First-principles data

## orthorhombic Ba₃Ge₄(010) surface (Immm), d_slab = 7.5 Å
DFT (PBEsol) results
surface energy: 0.82 J/m2

## Ta3Mo2Rh (Cmmm), (010) surface, 6.7 Å film
HSE06 hybrid DFT results
remark: doubtful: it includes the strain energy of another functional's geometry
surface energy: 3.58 J/m2

## cubic Li₂O(311) surface (Fm3̄m), d_slab = 18.0 Å
DFT-LDA results
remark: doubtful: it includes the strain energy of another functional's geometry
surface energy: 1.72 J/m2

## monoclinic HfKO₃(110) surface (C2/c), d_slab = 7.7 Å
LAK results
remark: doubtful: it includes the strain energy of another functional's geometry
surface energy: 0.40 J/m2

## monoclinic Ag₂Au₆Mn(001) surface (C2/m), d_slab = 16.4 Å
r2SCAN meta-GGA results
surface energy: 1.15 J/m2

## Hf2IrPd (C2/m), (001) surface, 13.3 Å film
DFT (PBEsol) results
surface energy: 2.12 J/m2

## YScN2 (I41/amd), (110) surface, 16.6 Å film
AM05 results
remark: doubtful: it includes the strain energy of another functional's geometry
surface energy: 2.30 J/m2

## tetragonal Ag₃AuY₂(110) surface (P4mm), d_slab = 5.2 Å
r2SCAN+SOC results
remark: doubtful: it includes the strain energy of another functional's geometry
surface energy: 1.00 J/m2

## Pd2Au3In8 (Cmmm), (010) surface, 13.0 Å film
r2SCAN meta-GGA results
surface energy: 0.94 J/m2

## hexagonal Al₂In₃Ti₃(101̄0) surface (P6̄2m), d_slab = 19.2 Å
AM05 results
remark: doubtful: it includes the strain energy of another functional's geometry
surface energy: 1.53 J/m2

## tetragonal Zr₄ScN₄(001) surface (I4/m), d_slab = 4.5 Å
r2SCAN meta-GGA results
surface energy: 1.56 J/m2

## triclinic WTa(001) surface (P1̄), d_slab = 9.1 Å
r2SCAN meta-GGA results
surface energy: 2.85 J/m2

## rhombohedral ordered Rb₂S₀.₅Se₀.₅(112̄0) surface (R3̄m), d_slab = 11.0 Å
r2SCAN meta-GGA results
surface energy: 0.25 J/m2

## orthorhombic ZnCa₂O₃(110) surface (Cmc2₁), d_slab = 11.2 Å
HSE06 hybrid DFT results
remark: doubtful: the cells may differ in a second way, such as a distortion that only some of them made, so their differences needn't come from the stated change
surface energy: 1.35 J/m2

## rhombohedral AlTa₂C(112̄0) surface (R3m), d_slab = 4.6 Å
r2SCAN meta-GGA results
surface energy: 2.85 J/m2

## orthorhombic GaZnBa(010) surface (Pnma), d_slab = 7.3 Å
vdW-DF2 results
remark: doubtful: it includes the strain energy of another functional's geometry
surface energy: 0.37 J/m2

## rhombohedral Ag₃Sc₂Mg₂(0001) surface (R3̄m), d_slab = 14.2 Å
DFT (PBEsol) results
surface energy: 0.83 J/m2

## trigonal Y₃Sb₂Te(101̄0) surface (P3̄m1), d_slab = 11.2 Å
BLYP results
remark: doubtful: it includes the strain energy of another functional's geometry
surface energy: 1.14 J/m2

## hexagonal PdSrP(112̄0) surface (P6₃/mmc), d_slab = 8.2 Å
r2SCAN+SOC results
remark: doubtful: it includes the strain energy of another functional's geometry
surface energy: 1.12 J/m2

## tetragonal ZnZrHfMg(110) surface (P4mm), d_slab = 6.5 Å
HISS+SOC results
remark: doubtful: it includes the strain energy of another functional's geometry
surface energy: 1.63 J/m2

## LaScTiIr2 (I-4m2), (100) surface, 8.5 Å film
TM results
remark: doubtful: it includes the strain energy of another functional's geometry
surface energy: 1.62 J/m2

## monoclinic KAsF₆(001) surface (C2/m), d_slab = 12.6 Å
r2SCAN meta-GGA results
surface energy: 0.07 J/m2

## tetragonal RhIrGe₄(110) surface (I4₁/amd), d_slab = 8.3 Å
HSE06 hybrid DFT results
remark: doubtful: it includes the strain energy of another functional's geometry
surface energy: 1.15 J/m2

## monoclinic Al₄Cu₂Ti₃(010) surface (C2/m), d_slab = 6.4 Å
HSE06 hybrid DFT results
remark: doubtful: it includes the strain energy of another functional's geometry
surface energy: 1.86 J/m2